Calculated properties

crystal, symmetry, case, theory, remark, result
BiSbSeTe2, #160, -, RPBE+D3, doubtful: the gap is so narrow that the bands may be inverted, effective mass of electrons 0.08 m0
TiGeSi(100), #43, d_slab = 3.7 Å, LDA, -, workfunction 4.25 eV